First-principles data

Compound	Symmetry	System	Functional	Remark	Result
La2PdAl6	-	(10-10)-oriented film, ~10 Å thick, indexed on the ordered crystal's axes, outermost Al replaced by Zn	MS0	-	work function 2.89 eV
(010)-oriented SnGe4C surface	Cm, No. 8	5.7 Å slab	DFT-HSE06	doubtful: the run may have ended in a false, metastable or unconverged electronic or spin state	density of states within about 0.2 eV of the Fermi level 0.333 states/eV per atom
NiSiP2	P-4m2, No. 115	-	PBEsol+DMFT	-	largest lasting moment of a d shell in the paramagnet 0.090 μB; largest instantaneous moment of a d shell 1.020 μB
RhNiCu2	R-3m, No. 166	-	DFT-HSE06	-	net magnetic moment 0.35 μB per atom
CoPt8	I4/mmm, No. 139	-	DFT-HSE06	-	theoretical band gap 0.00 eV
hafnium trisulfide	P21/m, No. 11	S-site Cr (site 2 of 3), 1 out of 24	PBEsol+SOC	doubtful: the moment doesn't fit the electron count, so bands are partly filled on this k-mesh	net spin moment of the cell 4.498 μB; largest spin moment on one atom 3.459 μB; largest orbital moment on one atom, in size 0.026 μB
La2CoMnO6	R-3	Re substituting for Mn, 1 in 4	DFT-PBEsol	doubtful	density of states within about 0.4 eV of the Fermi level 0.404 states/eV per atom; spin polarisation near the Fermi level -66.74 %; net spin moment of the cell 17.65 μB; largest spin moment on one atom 2.632 μB
zinc blende indium nitride	-	N-site Br, 1 out of 16	optB88-vdW	doubtful: it includes the strain energy of another functional's geometry	substitution energy 0.88 eV